## SnV7 (space group I4/mmm)
MACE-MPA-0 (machine-learned potential) results
lowest optical-branch frequency at the BZ center (negative for an imaginary mode): 134.5 cm^-1

## CuPt2Mo (space group P4/mmm)
PET-OMat-S (machine-learned potential) results
lowest optical-branch frequency at the BZ center (negative for an imaginary mode): 91.77 cm^-1

## Ga4CoIrSc2 (space group Amm2)
PET-OMat-S (machine-learned potential) results
lowest optical-branch frequency at the BZ center (negative for an imaginary mode): 81.07 cm^-1

## Mg2CuAl (space group P4mm)
EAM (force field) results
lowest optical-branch frequency at the BZ center (negative for an imaginary mode): 97.27 cm^-1

## MoScO4F (space group C2/m)
PBEsol results
lowest optical-branch frequency at the BZ center (negative for an imaginary mode): 36.56 cm^-1

## NbTa6 (space group R-3)
PBEsol results
lowest optical-branch frequency at the BZ center (negative for an imaginary mode): 85.66 cm^-1

## Mn2TiSb (space group Fm-3m)
PBEsol results
lowest optical-branch frequency at the BZ center (negative for an imaginary mode): 228.0 cm^-1

## La6Te3SeS2 (space group C2/m)
PBEsol results
lowest optical-branch frequency at the BZ center (negative for an imaginary mode): 64.48 cm^-1

## MoGeSi (space group P4/nmm)
PET-OMat-S (machine-learned potential) results
lowest optical-branch frequency at the BZ center (negative for an imaginary mode): 128.0 cm^-1

## ordered Cd0.5Hg0.5S0.5Se0.5 (space group P3m1)
PBEsol results
lowest optical-branch frequency at the BZ center (negative for an imaginary mode): 28.10 cm^-1

## In2CuNiPd (space group P3m1)
PBEsol results
lowest optical-branch frequency at the BZ center (negative for an imaginary mode): 70.57 cm^-1

## V4InAlC2 (space group P-6m2)
PET-OMAD-S (machine-learned potential) results
lowest optical-branch frequency at the BZ center (negative for an imaginary mode): 86.48 cm^-1

## In5ZnPd6 (space group C2/m)
MACE-MPA-0 (machine-learned potential) results
lowest optical-branch frequency at the BZ center (negative for an imaginary mode): 48.76 cm^-1

## SnZrS3Se (space group Pmn21)
rVV10 results
lowest optical-branch frequency at the BZ center (negative for an imaginary mode): 23.04 cm^-1

## Ta10Nb3 (space group P-1)
PET-OMat-S (machine-learned potential) results
lowest optical-branch frequency at the BZ center (negative for an imaginary mode): 67.99 cm^-1

## Cu3Ni2Y2 (space group C2/m)
PBEsol results
lowest optical-branch frequency at the BZ center (negative for an imaginary mode): 81.09 cm^-1

## Cd6SSe4Te (space group C2)
PET-MAD-S 1.6 (machine-learned potential) results
lowest optical-branch frequency at the BZ center (negative for an imaginary mode): 39.08 cm^-1

## ordered Hf0.5Ti0.5N (space group I41/amd)
PET-OMat-S (machine-learned potential) results
lowest optical-branch frequency at the BZ center (negative for an imaginary mode): 108.9 cm^-1

## Sc5HfZn6 (space group Cmmm)
PET-OMat-S (machine-learned potential) results
lowest optical-branch frequency at the BZ center (negative for an imaginary mode): 56.76 cm^-1

## VYN2 (space group P63/mmc)
MACE-MPA-0 (machine-learned potential) results
lowest optical-branch frequency at the BZ center (negative for an imaginary mode): 59.02 cm^-1

## ordered GeHf0.5Ti0.5O3 (space group R3m)
MACE-MPA-0 (machine-learned potential) results
lowest optical-branch frequency at the BZ center (negative for an imaginary mode): 85.31 cm^-1

## PdTiZr (space group P4/nmm)
PET-OMAD-S (machine-learned potential) results
remark: doubtful: it relaxed to a cell whose proportions differ from the given one's by over 8%
lowest optical-branch frequency at the BZ center (negative for an imaginary mode): 76.63 cm^-1

## NiAsO4 (space group I41md)
PBEsol results
lowest optical-branch frequency at the BZ center (negative for an imaginary mode): 87.75 cm^-1

## RhCr (space group P4/mmm)
MACE-MPA-0 (machine-learned potential) results
lowest optical-branch frequency at the BZ center (negative for an imaginary mode): 151.2 cm^-1